At the DD-r²SCAN level, substitutional Hf on the Si site paired with substitutional P on the Si site in alpha-quartz silica (P3₂21) (lowest-energy structure taken separately for each charge) (remark: not checked against measurements) shows a trace of the relaxation volume tensor for q = +1, EF at the VBM of 12.6 Å3, a relaxation volume in charge state +1 with the Fermi level at the conduction band minimum of 33.3 Å3, a slope of defect formation energy vs. (001) biaxial tensile strain, charge state +1, Fermi level at VBM of -48 meV/%, a rate of change of the formation energy with uniaxial-stress tensile strain along [100], q = +1, Fermi energy at the valence band edge, lowest value over orientations of -61 meV/% and a max ∂E_form/∂ε for [100] uniaxial stress, tension positive, maximum taken over orientations, charge state q = +1, εF = VBM of 53 meV/%.
According to r²SCAN on HSE06 geometries, substitutional Ti on the Hf site paired with substitutional Zr on the Hf site in monoclinic hafnium oxide (P2₁/c) (charge -2, spin 1, about C1 symmetry, nucleus: Zr with 7 O at 1.96 to 2.31 Å, part of the defect, 3.91 Å from the atom with the most spin) (remark: not checked against measurements) has a quadrupole interaction constant eQV_zz/h for zirconium-91 of -33.5 MHz.